## diffusion of the pair of substitutional Si and a vacancy on Ti sites along the Σ3 (111)[1-10] symmetric tilt grain boundary in rock-salt TiN
RPBE results
remark: not checked against measurements
E_seg relative to the same defect in bulk TiN (negative = bound): 0.11 eV